First-principles data

[r²SCAN] Sc3Zr3MnAs2 (P-62m): principal EFG component V_zz at the As site = 0.07 ×10²¹ V/m², As-site field-gradient asymmetry parameter = 0.00, magnitude of e²qQ/h at the As site = 0.522 MHz, highest As NQR frequency = 0.261 MHz
[r²SCAN] orthorhombic CuPdYLa (Amm2): principal EFG component V_zz at the Pd site = 9.10 ×10²¹ V/m², Pd-site field-gradient asymmetry parameter = 0.12, magnitude of e²qQ/h at the Pd site = 145 MHz, highest Pd NQR frequency = 43.4 MHz, principal EFG component V_zz at the Cu site = -4.74 ×10²¹ V/m², Cu-site field-gradient asymmetry parameter = 0.75
[r²SCAN] monoclinic ScSe2 (C2/m): principal EFG component V_zz at the Sc site = -1.60 ×10²¹ V/m², Sc-site field-gradient asymmetry parameter = 0.44, magnitude of e²qQ/h at the Sc site = 8.53 MHz, highest Sc NQR frequency = 1.79 MHz
[r²SCAN] orthorhombic magnesium carbodiimide (MgCN2) (Pnma): principal EFG component V_zz at the Mg site = -0.39 ×10²¹ V/m², Mg-site field-gradient asymmetry parameter = 0.67, magnitude of e²qQ/h at the Mg site = 1.90 MHz, highest Mg NQR frequency = 0.530 MHz, principal EFG component V_zz at the C site = -4.51 ×10²¹ V/m², C-site field-gradient asymmetry parameter = 0.02
[r2SCAN+rVV10] triclinic PdBaH2Cl8 (P-1): principal EFG component V_zz at the Ba site = -7.77 ×10²¹ V/m², Ba-site field-gradient asymmetry parameter = 0.44, magnitude of e²qQ/h at the Ba site = 44.3 MHz, highest Ba NQR frequency = 22.9 MHz, principal EFG component V_zz at the H site = 1.72 ×10²¹ V/m², H-site field-gradient asymmetry parameter = 0.03
[r²SCAN] orthorhombic Zn5Pt4Ca2 (Fmmm): principal EFG component V_zz at the Ca site = 5.05 ×10²¹ V/m², Ca-site field-gradient asymmetry parameter = 0.31, magnitude of e²qQ/h at the Ca site = 4.98 MHz, highest Ca NQR frequency = 1.06 MHz
[r²SCAN] tetragonal CuLaO3 (P4/mbm): principal EFG component V_zz at the La site = 13.1 ×10²¹ V/m², La-site field-gradient asymmetry parameter = 0.08, magnitude of e²qQ/h at the La site = 65.4 MHz, highest La NQR frequency = 14.0 MHz, principal EFG component V_zz at the Cu site = 0.03 ×10²¹ V/m², Cu-site field-gradient asymmetry parameter = 0.00
[r²SCAN] hexagonal PbCdEu (P63mc): principal EFG component V_zz at the Pb site = 3.95 ×10²¹ V/m², Pb-site field-gradient asymmetry parameter = 0.00
[r²SCAN] rhombohedral Be15Ni2Hf2 (R-3m): principal EFG component V_zz at the Hf site = -10.6 ×10²¹ V/m², Hf-site field-gradient asymmetry parameter = 0.00, magnitude of e²qQ/h at the Hf site = 862 MHz, highest Hf NQR frequency = 185 MHz, principal EFG component V_zz at the Ni site = -3.53 ×10²¹ V/m², Ni-site field-gradient asymmetry parameter = 0.00
[r2SCAN+rVV10] triclinic C12H16N2OS (P-1): principal EFG component V_zz at the O site = -15.3 ×10²¹ V/m², O-site field-gradient asymmetry parameter = 0.04, magnitude of e²qQ/h at the O site = 9.49 MHz, highest O NQR frequency = 2.84 MHz, principal EFG component V_zz at the S site = 20.2 ×10²¹ V/m², S-site field-gradient asymmetry parameter = 0.76
[r2SCAN+U] monoclinic RhCoAc2O6 (P21/c): principal EFG component V_zz at the Ac site = 18.3 ×10²¹ V/m², Ac-site field-gradient asymmetry parameter = 0.99
[r²SCAN] tetragonal Cu4Pd3Mn (I4/mmm): principal EFG component V_zz at the Mn site = 2.05 ×10²¹ V/m², Mn-site field-gradient asymmetry parameter = 0.00, magnitude of e²qQ/h at the Mn site = 16.4 MHz, highest Mn NQR frequency = 4.92 MHz, principal EFG component V_zz at the Cu site = 1.74 ×10²¹ V/m², Cu-site field-gradient asymmetry parameter = 0.36